Calculated properties

[HSE] h-BN, complex formed by Mg incorporated on the B sublattice and C incorporated on the B sublattice, at the measured lattice, charge +1, spin 1/2, about C1 symmetry, nucleus: N with 3 B at 1.44 to 1.45 Å, 2.41 Å from the atom with the most spin: ¹⁴N Fermi contact hyperfine constant = 6.85 MHz, dipolar hyperfine coupling T of ¹⁴N (A∥ = A_iso + 2T) = 2.22 MHz, ¹⁴N quadrupole coupling constant e²qQ/h = 0.20 MHz, quadrupolar asymmetry parameter η_Q = 0.87, net unpaired spin inside the atomic Voronoi polyhedron = 0.035 electrons, site-projected net spin of s character (PAW sphere) = 0.003 electrons
[PBEsol on HSE06 geometries] wurtzite AlN, complex formed by Zn incorporated on the Al sublattice and Ti incorporated on the Al sublattice, charge +1, spin 1/2, about Cs symmetry, nucleus: N with 4 Al at 1.89 to 1.90 Å, 2.93 Å from the atom with the most spin, mean of 2 alike: ¹⁴N Fermi contact hyperfine constant = 1.54 MHz, dipolar hyperfine coupling T of ¹⁴N (A∥ = A_iso + 2T) = 2.52 MHz, ¹⁴N quadrupole coupling constant e²qQ/h = 0.32 MHz, net unpaired spin inside the atomic Voronoi polyhedron = 0.048 electrons
[DD-PBE0 on HSE06 geometries] wurtzite GaN (P63mc, #186), Re incorporated on the Ga sublattice, charge +3, spin 1/2, about Cs symmetry, nucleus: N with 1 Re at 1.87 Å and 3 Ga at 2.05 to 2.11 Å, 1.87 Å from the atom with the most spin, mean of 2 alike: ¹⁴N Fermi contact hyperfine constant = -1.42 MHz, dipolar hyperfine coupling T of ¹⁴N (A∥ = A_iso + 2T) = 3.17 MHz, ¹⁴N quadrupole coupling constant e²qQ/h = -0.69 MHz, net unpaired spin inside the atomic Voronoi polyhedron = 0.050 electrons
[r²SCAN on HSE06 geometries] cubic Y2O3 (Ia-3, #206), complex formed by N incorporated on the O sublattice and F incorporated on the O sublattice, charge -1, spin 1/2, about C1 symmetry, nucleus: N with 4 Y at 2.22 to 2.29 Å, part of the defect, 4.83 Å from the atom with the most spin (remark: this charge is never the stable one; in a test radical the isotropic part was over 25% off the all-electron value): ¹⁴N Fermi contact hyperfine constant = 0.23 MHz, dipolar hyperfine coupling T of ¹⁴N (A∥ = A_iso + 2T) = 0.03 MHz